r2SCAN meta-GGA predicts that AlTl₂CsF₆ (space group R3̄m, no. 166) has a calculated direct band gap with SOC of 4.83 eV.